α-Al2O3 (0001) (hydroxylated, bridging OH: 15.3 nm⁻²), surface O atom (bonded to H and 2 Al, and to Ga of the adsorbate; donating 2 H bonds to O; 0.1 Å above the adsorbate-free surface's top heavy atom) beside intact adsorbed GaEt3, adsorbed at an areal density of 0.73/nm² by r2SCAN ΔSCF on r2SCAN+rVV10 geometries (remark: its lab check passed, but had no case like this) → EB(O 1s) (adsorbate-free surface E_vac = 0, calibrated to one experimental line) 535.95 eV, O 1s binding energy shift relative to the substrate peak 1.71 eV, O 1s XPS shift due to initial-state effects, measured from the substrate's own peak 1.49 eV, ΔBE_final(O 1s) vs. substrate peak 0.22 eV
bimolecular gas-phase addition step SiH4 + WO2Cl2 → W(SiH3O)(OH)Cl2 by transition-state theory with Eckart tunneling on CCSD(T)//ωB97X-D3(BJ) (remark: not checked against measurements; needs a change of spin, so may be far slower; may be far slower at low pressure; a path in another spin may be far faster; strong spin-orbit coupling is left out; its basis overbinds saddles with such heavy atoms, so the barrier is probably too low) → log₁₀ k∞ at 100 °C (singlet PES, k∞ in cm³ molec⁻¹ s⁻¹) -42.6, log₁₀ k∞ at 200 °C (singlet PES, k∞ in cm³ molec⁻¹ s⁻¹) -36.6, log₁₀ k∞ at 300 °C (singlet PES, k∞ in cm³ molec⁻¹ s⁻¹) -32.6, log₁₀ k∞ at 400 °C (singlet PES, k∞ in cm³ molec⁻¹ s⁻¹) -29.7
gaseous Al(OMe)3, name: trimethoxoaluminium by ωB97M-V//ωB97X-D3(BJ) (remark: the ion is at best metastable) → contribution of aluminum 3p atomic orbitals to the molecular orbital holding the excess electron in the relaxed anion 34 %, contribution of aluminum 3s atomic orbitals to the molecular orbital holding the excess electron in the relaxed anion 30 %, contribution of oxygen 2p atomic orbitals to the molecular orbital holding the excess electron in the relaxed anion 13 %, contribution of carbon 2p atomic orbitals to the molecular orbital holding the excess electron in the relaxed anion 4 %, contribution from outside the free atoms' occupied shells to the extra electron's orbital in the optimised anion 14 %, root-mean-square radius of the excess electron's orbital at the optimized anion geometry 2.2 Å
InGaZnO4 in the amorphous state, reaction Ga-O + H2 → Ga-H + H-O of one molecule with one Ga-O bond, one site chosen for a low-lying TS, bond length 1.89 Å, attacked Ga neighbors: 5 O, leaving O neighbors: 2 Ga + 1 Zn, angles to the bond: 96°, 149° by r2SCAN on r2SCAN+rVV10 geometries (remark: not checked against measurements; a learned potential made the glass; other bonds change too; the search is unsure in glasses with a metal) → pre-reactive complex energy relative to the separated reactants (free molecule and empty glass) 0.99 eV
hexagonal La2O3, Ge–N complex (Ge_La–N_O), charge +2, at a 4-fold site of O, C1 symmetry, local vibrational mode: the 3rd highest of 3 found about its light atoms by RPBE at r2SCAN's lattice (remark: its lab check passed, but had no case like this; further local modes may be missing) → harmonic vibrational wavenumber 621 cm^-1
amorphous In-Ga-Zn oxide (In:Ga:Zn = 2:3:1), O atom (bonded to 2 In and 1 Ga; to 3 In and 1 Ga without the defect; 2.32 Å from the defect) at an O vacancy holding two H (charge 0; as two H on metals; the missing O was bonded to 1 In and 2 Ga; nearest metals Ga at 1.8 Å, In at 2.1 Å, Ga at 2.5 Å, Zn at 3.3 Å and Ga at 3.4 Å) by r²SCAN (remark: not checked against measurements; a learned potential made the glass; with the core hole its sign may differ) → initial-state contribution to the O 1s binding energy shift from the average over O atoms in the defect-free film 0.12 eV, O 1s binding energy shift in the initial-state approximation, relative to the same atom without the defect 0.06 eV
wurtzite GaN [P63mc], F on N's site, charge +2, no free-carrier scattering, averaged over directions by r2SCAN + T-matrix and Boltzmann transport (remark: this method missed its lab check on dopants that give free carriers; the defect's scattering is probably a little low) → lattice thermal conductivity at room temperature for a defect concentration of 1 × 10¹⁷ cm⁻³ 240 W/m·K, kL (300 K, defect conc. 1e18 cm⁻³) 235 W/m·K, 300 K lattice thermal conductivity at a defect density of 1E19 cm-3 202 W/m·K, lattice thermal conductivity at room temperature for a defect concentration of 1 × 10²⁰ cm⁻³ 118 W/m·K, lattice part of the thermal conductivity at room temperature with 1 × 10²¹ defects per cm³ 50.0 W/m·K
bcc Mo Σ17 (1 -5 5)/(-7 -1 1) asymmetric grain boundary (61.9°) with interstitial C, site ranked 7 of 64 by stability with a machine-learned interatomic potential (1 = most stable), 0.71 solute atoms/nm² by r2SCAN + Landauer transport (remark: this method missed its lab check on pure metals' clean boundaries) → additional specific resistance due to the solute -0.024 fΩ m², RA 0.928 fΩ m², mean electron reflectance with the (1 -5 5) grain as the incident side 51.4 %, mean electron reflectance with the (-7 -1 1) grain as the incident side 54.1 %, ballistic Landauer conductance per unit area 0.5683 ×10¹⁵ S/m²